Simulation summary

r²SCAN gives Al$_5$CuTi$_4$ [P4/mmm] a mean atomic volume of 15 Å³ per atom.
r²SCAN gives TlCuRb$_2$F$_6$ [Fm$\bar{3}$m] a net magnetization of 0.1 Bohr magnetons per atom.